Computed values

Calculations on the second intermediate in the aqueous cleavage of the Ge-Si bond of Ge(SiH3)(OH)2-SiH3 (a cluster model of SiGe) by F⁻ (4 further explicit waters, etchant at 1 mol/L, associative path; at this point: with the bond broken and a new group on the center) with B3LYP-D4/C-PCM yield a Ge-Si distance (bond to the leaving group) of 3.931 Å, a Ge-F distance (new bond) of 1.792 Å and an angle between the new bond and the bond to the leaving group of 150 degrees.
Calculations on the first transition state in the aqueous oxidation of the Ge-Si bond of Ge(SiH3)(OH)2-SiH3 (a cluster model of SiGe) by peracetic acid with HF (3 further explicit waters, etchant at 1 mol/L, its parts already together, multistep oxidation; at this point: Si-O forms) with B3LYP-D4/C-PCM yield a Ge-Si distance (bond to the leaving group) of 2.395 Å and a magnitude of the imaginary frequency of 41 cm-1.